Formula	Symmetry	System	Functional	Remark	Ionization potential [eV]	experimental value
h-GaTe	-	(0001)-oriented surface, top layer Te, then Ga, from the bulk band edges	HSE06	-	4.85	GaTe (C2/m): ionisation energy 4.95 eV
CrAlMgO4 spinel	Imma, orthorhombic	(110)-oriented surface, top layer a half layer of Mg, then AlCrO4, from the bulk band edges	HSE06	-	6.31	-
chalcopyrite AlCuS2	-	(101)-oriented surface, top layer S, then Al, S and Al, from the bulk band edges	HSE06	-	6.39	-
BeZnSi2N4	I-4, tetragonal	(102)-oriented surface, top layer N, then ZnBeSi2N3, from the bulk band edges	r2SCAN	-	6.69	-
SbSe2	C2/m	(010) surface, ending in SbSe2 over SbSe2, from the bulk band edges	HSE06	-	5.35	-
MgCa3Te4	Cmmm, orthorhombic	(010)-oriented surface, top layer Ca2Te2, then CaMgTe2, from the bulk band edges	r2SCAN+rVV10	-	4.47	-
ZrCa2S4	Pbam, orthorhombic	(010)-oriented surface, top layer S, then Ca, from the bulk band edges	HSE06	-	5.41	-
W3Y2Ba6O18	R-3m, rhombohedral	(0001)-oriented surface, top layer Ba, then 3 O, from the bulk band edges	r2SCAN	-	5.01	-
GaCuTeS	I212121, orthorhombic	(110)-oriented surface, top layer CuGaS2, then CuGaTe2, from the bulk band edges	r2SCAN	-	5.05	-
InAg2LaF8	P2/m, monoclinic	(101)-oriented surface, top layer F, then F and 2 F, from the bulk band edges	r2SCAN	-	7.14	-
SnAg2SrSe3S	P1, triclinic	(1-11)-oriented surface, top layer SeS, then SrAg2Sn, from the bulk band edges	r2SCAN+rVV10	-	4.93	-
Ga2Cu2SeS3	C2, monoclinic	(11-1)-oriented surface, top layer Cu, then GaS2, from the bulk band edges	HSE06	-	5.89	-
C9H9ClCuN5	P-1, triclinic	(111)-oriented surface, top layer H, then CHCl, from the bulk band edges	HSE06	-	6.64	-
rhombohedral perovskite CuLaO3	-	(10-14)-oriented surface, top layer O, then LaCuO, from the bulk band edges	r2SCAN	-	6.11	-
BeCdTe2	Pmc21, orthorhombic	(110)-oriented surface, top layer CdBeTe, then Te, from the bulk band edges	r2SCAN+rVV10	-	5.23	-
FeLi2SiO4	Pmn21, orthorhombic	(110)-oriented surface, top layer Fe, then O, from the bulk band edges	HSE06	-	4.70	-
Sc2CaS4	Pnma, orthorhombic	(001)-oriented surface, top layer S, then CaS, from the bulk band edges	HSE06	-	6.30	-
ordered GeTe0.75S0.25	P2/c, monoclinic	(010)-oriented surface, top layer Te, then Te and 2 Ge, from the bulk band edges	r2SCAN+rVV10	-	4.43	-
SnBa2F8	C2/m, monoclinic	(20-1)-oriented surface, top layer F, then F and Ba, from the bulk band edges	HSE06	-	10.22	-
Cd4TeSeS2	I-42m, tetragonal	(001)-oriented surface, top layer a half layer of Cd, then 2 S, from the bulk band edges	HSE06	-	5.93	-
Bi3AsS6	P21/m	(10-1) surface, ending in S over Bi, from the bulk band edges	r2SCAN+rVV10	-	5.69	-
La3ONSe2	C2/m	(001) surface, ending in Se over La, from the bulk band edges	HSE06	-	5.89	-
Ge(SO3)2	P21/c	(010) surface, ending in O over O, S, O and Ge, from the bulk band edges	HSE06	-	10.76	-
RuSi4P4	P1, triclinic	(101)-oriented surface, top layer P, then P and Si, from the bulk band edges	r2SCAN	-	5.61	-
BiSbS3	Pnma, orthorhombic	(103)-oriented surface, top layer S, then S, S, BiSb (out of BiSbS) and BiSbS, from the bulk band edges	HSE06	-	5.83	-
RhAsS	Pca21	(100) surface, ending in AsS over 2 Rh, from the bulk band edges	r2SCAN	-	5.74	-
CaAgPO4	Cmcm	(010) surface, ending in half a plane of O over Ag, from the bulk band edges	r2SCAN	-	6.54	-
ErLiO2	I41/amd, tetragonal	(101)-oriented surface, top layer Li, then O, from the bulk band edges	r2SCAN	4f levels left out	5.90	-
luzonite-type InGa3P4	P-43m	(210) surface, ending in half a plane of Ga over P, from the bulk band edges	HSE06	-	5.45	-
CrMnBi2O6	P1, triclinic	(110)-oriented surface, top layer O, then O and O, from the bulk band edges	HSE06	-	5.13	-
Cd4ZnTe5	R3m	(11-20) surface, ending in Cd4ZnTe5 over Cd4ZnTe5, from the bulk band edges	HSE06	-	5.67	-
Sc2IrO6	P42/mnm	(110) surface, ending in O over 2 O, from the bulk band edges	r2SCAN	-	6.76	-